Computed values

Within RPBE on rescaled r²SCAN geometries, a suspended (100)-oriented film, 1.14 nm in thickness, of rhodium [Fm-3m] (number of atomic layers N = 6) is found to have a density of states at the Fermi level of 1.43 states/(eV atom).
an adlayer of Cp on Hf/N-terminated HfN(100) (simulation cell of 1.03 nm² in the surface plane) was studied in optB88-vdW//rev-vdW-DF2 (remark: not checked against measurements), where its mean formation energy per adsorbate (1.0 per nm², against CH4(g) and H2(g)) equals 3.87 eV and its mean formation energy per adsorbate (1.9 per nm², against CH4(g) and H2(g)) equals 3.82 eV.
Within PBE0-D3(BJ)/SMD//B3LYP-D4, the aqueous cleavage of the Si-N bond of Si(OSiH3)3-NHSiH3 (a cluster model of silicon oxynitride) by acid hydrolysis with H3O⁺ (3 further explicit waters, etchant at 1 mol/L, associative path) (remark: this method missed its lab check; ωB97M-V's Si-N barriers are far below those from measured etch rates) is found to have a Gibbs energy barrier at 25 °C (largest rise from the reactants or any minimum reached first) of 59.5 kJ/mol and a log10 of the Eyring rate per bond in s⁻¹ (25 °C, 1 mol/L of etchant) of 2.4.
The reaction Al(CH3COO)* + CH3COOH(g) → Al(CH3COO)2* + H* (on O) at a top Al atom (originally bonded to 3 O) on bare (0001) surface of α-Al2O3 (lateral cell area of 1.37 nm²) was studied in RPBE//r²SCAN+rVV10 (remark: not checked against measurements), where its reaction energy of the ligand's uptake equals -2.27 eV.
Within r2SCAN, an O atom (neighbours Zn at 1.95 Å (which has 5 O), Zn at 1.99 Å (4 O), Zn at 2.15 Å (4 O), In at 2.15 Å (6 O); 3.72 Å from the defect) at an O vacancy holding one H (charge -1; as H on metal; the missing O was bonded to 1 In, 1 Ga and 2 Zn; nearest metals Ga at 1.9 Å, Zn at 2.0 Å, In at 2.2 Å, Zn at 2.7 Å and Ga at 3.5 Å) in amorphous InGaZnO4 with a low mass density of 5.53 g cm⁻³ (remark: not checked against measurements; a learned potential made the glass; it may ionize in a larger cell; metals trap two of the electrons, and in HSE06 such forms are almost never as stable as charge +1; without the cell's charged background, about 0.2 eV higher per unit of positive charge; with the core hole its sign may differ) is found to have an initial-state O 1s binding-energy shift (relative to its element's mean in the defect-free film) of -0.03 eV and an initial-state O 1s binding-energy shift (relative to the same atom without the defect) of -0.40 eV.
Within LDA on r²SCAN+rVV10 geometries, the Pt(111)/w-GaN(0001)/Pt(111) capacitor in short circuit (ferroelectric: 8 cation layers, single domain, electrodes: FCC Pt strained to the ferroelectric, interfaces: abrupt) (remark: the same calculation in HSE06 missed its lab check; in GaN, electron barriers came out too high and hole barriers too low) is found to have an electron barrier (interface that the polarization points away from) of 1.21 eV, an electron barrier (interface that the polarization points toward) of 1.27 eV, a hole barrier (interface that the polarization points away from) of 0.76 eV and a hole barrier (interface that the polarization points toward) of 0.70 eV.
Within optB88-vdW//rev-vdW-DF2, the surface reaction OBO_ads → BO_ads + O_ads on single-crystal Ir(211) (remark: not checked against measurements) is found to have a reaction energy (each species adsorbed separately) of 0.34 eV.
gaseous MoS2⁻ (anion of: molybdenum disulfide) was studied in ωB97M-V//ωB97X-D3(BJ), where its ground-state spin multiplicity equals 4.
An O atom (bonded to 1 In, 1 Ga and 1 Zn; 3.04 Å from the defect) at an O vacancy (charge 0; the missing O was bonded to 2 In, 1 Ga and 1 Zn; nearest metals In at 1.5 Å, In at 1.7 Å, Ga at 2.3 Å, Zn at 2.9 Å and Ga at 3.4 Å) in a-InGaZnO (In:Ga:Zn = 3:1:2) was studied in HSE06 on r²SCAN geometries (remark: such values missed their lab check; a learned potential made the glass; includes a lasting rearrangement of the glass), where its quadrupole coupling C_Q of ¹⁷O equals 5.03 MHz.
Within ωB97X-D3(BJ), the pre-reaction complex of the gas-phase protolysis SiHCl3 + N2H4 → SiHCl2NHNH2 + HCl (2S+1 = 1) is found to have a Si-Cl distance (bond that the reaction breaks) of 2.10 Å, a Si-Cl Mayer bond order (bond that the reaction breaks) of 1.05, a H-N distance (bond that the reaction breaks) of 1.02 Å, a H-N Mayer bond order (bond that the reaction breaks) of 0.98, a Si-N distance (bond that the reaction forms) of 2.03 Å and a Si-N Mayer bond order (bond that the reaction forms) of 0.70.
Within ωB97M-V//ωB97X-D3(BJ), gaseous WOF2⁻ (anion of: difluorooxotungsten) is found to have a ground-state spin multiplicity of 2.
The etch step (*Si)2(*SiF)SiF + NH3(g) → (*Si)2(*SiF)Si(NH2) + HF(g) (NH3 replacing F) on F-terminated Si(100)-(2×1) (one F per dimer atom) (periodic slab with a lateral area of 1.18 nm²) was studied in HSE06-D3(BJ)//r²SCAN+rVV10 with a ωB97M-V cluster correction (remark: not checked against measurements), where its adsorption energy before reaction (negative if bound) equals -0.55 eV, its reaction energy (from the separated reactants to the separated products) equals 0.52 eV, its reaction energy (from the separated reactants to the adsorbed products, before desorption) equals -0.01 eV and its desorption energy of the gaseous product equals 0.52 eV.
Within PBEsol ΔSCF on r²SCAN+rVV10 geometries, a Si atom (bonded to 4 I) of gaseous silicon tetraiodide (SiI4) (isolated gas-phase molecule) is found to have a core-level Si 2p3/2 binding energy (from the vacuum level, calibrated to one measured line) of 108.71 eV and a core-level Si 2p3/2 binding-energy shift (relative to Si bonded to 4 H in gaseous SiH4) of 1.61 eV.
Within rev-vdW-DF2//r²SCAN+rVV10, the reaction HfCl* + 3 F* → Hf vacancy + HfF3Cl(g) at a top Hf atom (originally bonded to 6 F) on HfF4(100) (lateral cell area of 1.52 nm²) (remark: not checked against measurements) is found to have a desorption energy of the etch product of 2.65 eV.
Within PBEsol on HSE06 geometries, an oxygen divacancy (V(O)–V(O)) in A-type lanthanum oxide (charge -3, spin 3/2, on the O site with 4 La at a mean 2.39 Å and the O site with 4 La at a mean 2.39 Å, about C2h symmetry, nucleus: La with 7 O at 2.37 to 2.78 Å, 3.8 Å from the atom with the most spin, mean of 2 alike) (remark: the ground state is unsure) is found to have a net spin on the atom (in its Voronoi cell) of -0.037 electrons.
Within ωB97M-V/C-PCM//B3LYP-D4, the transformation of H2O plus GaCl2(SbH2)(H2O) into GaCl2(OH)(H2O) plus SbH3 under aqueous conditions (in pure water, 1 M undissociated molecules, continuum solvation only) (remark: checked against only a few measurements) is found to have a Gibbs energy of reaction at 25 °C of 7.5 kJ/mol.
Within r²SCAN+rVV10//rev-vdW-DF2, the reaction MoCl3* → MoCl2* + Cl* on Si-terminated hexagonal MoSi2(10-11) (remark: the same calculation in rev-vdW-DF2 missed its lab check; the surface itself rearranges; no saddle, as the path falls straight to the products) is found to have an energy of the proposed path's top above the adsorbed reactant of 0.30 eV.
a freestanding (101)-oriented ZrO2 thin film 8 cation layers thick, cut from the ferroelectric orthorhombic Pca2_1 phase (polar axis along c, 3 H2O adsorbed on each surface and 1 H⁺ transferred from the positive to the negative surface per 37 Å² cell) was studied in one-shot HSE06 on r²SCAN+rVV10 orbitals and geometries (remark: not checked against measurements; sensitive to the arrangement of H; the k-mesh can miss a band edge), where its ionisation energy (polarization's positive face) equals 6.28 eV, its ionisation energy (polarization's negative face) equals 6.53 eV, its electron affinity (polarization's positive face) equals 0.89 eV, its electron affinity (polarization's negative face) equals 1.14 eV and its theoretical band gap (counting any surface states) equals 5.39 eV.
loss of O⁺ from gas-phase TiOF⁺ leaving neutral TiF was studied in ωB97M-V//ωB97X-D3(BJ) (remark: not checked against measurements), where its dissociation energy at 0 K equals 12.53 eV.
Gd-doped antipolar orthorhombic Pbca Hf0.5Zr0.5O2 with 6.25% Gd on the cation sites and 1.56% charge-compensating O vacancies on the O sites (polar-phase (001) in-plane lattice, ε_∥ = +1%, this phase in its lowest-energy epitaxial orientation, single quasirandom Hf15Zr15Gd2O63 supercell) was studied in PBEsol (remark: not checked against measurements), where its energy relative to the polar Pca21 film equals -12.9 meV per formula unit.
Within rev-vdW-DF2, CH2NH adsorbed on Co/Si-terminated CoSi(100) is found to have a zero-point energy change on adsorption of 0.1 eV, a net Bader charge on the adsorbate of -0.61 e, a work function change on adsorption (one adsorbate per 1.17 nm²) of -0.43 eV and a highest harmonic wavenumber of the adsorbate of 3348 cm-1.
fluorite-type ScH2 [Fm-3m] was studied in rev-vdW-DF2 (remark: not checked against measurements), where its harmonic enthalpy of formation at 298 K (from solid Sc and H2 gas at 1 bar) equals -0.704 eV/atom.
the gas-phase dissociation 1,4-C6H4F2 → C6H3F2 (SMILES Fc1[c]cc(F)cc1) + H (parent molecule: 1,4-difluorobenzene) was studied in CCSD(T)//ωB97X-D3(BJ) (remark: not checked against measurements), where its bond dissociation energy at 0 K equals 4.93 eV.
a 3-atom W cluster on bare NiSi(010), in the setting Pnma, whose b is the shortest axis (lowest form found, including any reaction with the surface) was studied in r²SCAN+rVV10 (remark: this method missed its lab check; may include a change of the surface itself; it reacts with the surface, and a lower structure may well be missing; the thin slab distorts; the surface is metastable, as it has a lower form), where its binding energy per atom against isolated adatoms (positive if bound) equals 0.56 eV, its energy per atom relative to the bulk metal equals 0.96 eV and its binding energy per atom against free atoms (positive if bound) equals 7.39 eV.